Simulation summary

r²SCAN run on SrPtP2O8 (C2/c, No. 15) finished: mean electron effective mass = 2.60 electron masses
r²SCAN run on Ba6Ca2Ru3TaO18 (Cm) finished: mean electron effective mass = 4.00 electron masses
r²SCAN+rVV10 run on C6H4Cl2CuN2 (P2_1/c, No. 14) finished: mean electron effective mass = 7.80 electron masses
r²SCAN+rVV10 run on SbF3 (Pnma, No. 62) finished: mean electron effective mass = 2.40 electron masses
r²SCAN run on CaP2S6 (C2/c) finished: mean electron effective mass = 1.80 electron masses
r²SCAN+rVV10 run on SrP (P-62m) finished: mean electron effective mass = 0.34 electron masses
r²SCAN+rVV10 run on C14H24N2O16S2 (P-1) finished: mean electron effective mass = 36.00 electron masses
r²SCAN run on RbBe2PH2 (Cmcm) finished: mean electron effective mass = 0.57 electron masses
r²SCAN+rVV10 run on Ag3Sm2RbSe5 (Cmcm, No. 63) finished: mean electron effective mass = 0.24 electron masses
r²SCAN run on CuCaF4 (Pnc2, No. 30) finished: mean electron effective mass = 4.80 electron masses
r²SCAN+rVV10 run on monohydrocalcite (CaCO3·H2O) finished: mean electron effective mass = 0.92 electron masses
r²SCAN run on K2NaIrO4 (I-4) finished: mean electron effective mass = 1.40 electron masses
r²SCAN+rVV10 run on NpAc3Na4S8 (R-3m, No. 166) finished: mean electron effective mass = 0.56 electron masses
r²SCAN+rVV10 run on ZnErRbS3 (Cmcm, No. 63) finished: mean electron effective mass = 0.62 electron masses
r²SCAN run on FeLi4N2 (P-1, No. 2) finished: mean electron effective mass = 1.70 electron masses
r²SCAN+rVV10 run on EuRbSb (P4/nmm, No. 129) finished: mean electron effective mass = 0.83 electron masses
r²SCAN+U run on Co6OF11 (P1) finished: mean electron effective mass = 37.00 electron masses
r²SCAN run on CdLiFrO2 (C2/m, No. 12) finished: mean electron effective mass = 0.28 electron masses
r²SCAN+rVV10 run on CuBiTlCl6 (C2, No. 5) finished: mean electron effective mass = 37.00 electron masses
r²SCAN+rVV10 run on C10H10N2 (Fdd2, No. 43) finished: mean electron effective mass = 4.40 electron masses
r²SCAN+rVV10 run on C12H17BrO2 (P-1, No. 2) finished: mean electron effective mass = 18.00 electron masses
r²SCAN run on CdBa2Si2O7 (P-42_1m, No. 113) finished: mean electron effective mass = 0.49 electron masses
r²SCAN+rVV10 run on PdRb3O2 (Pnnm, No. 58) finished: mean electron effective mass = 19.00 electron masses
r²SCAN run on Hg4SiS6 (Cc, No. 9) finished: mean electron effective mass = 0.15 electron masses